Calculated properties

SiMgOx glass (Si:Mg = 82:18); r2SCAN+rVV10 (remark: a learned potential made the glass); density ρ: 2.373 g/cm³; Young's modulus: 73.4 GPa; mean cationic coordination number ⟨CN⟩: 4.10; bond length averaged over all bonds: 1.704 Å; ΔE_form: -2.96 eV/atom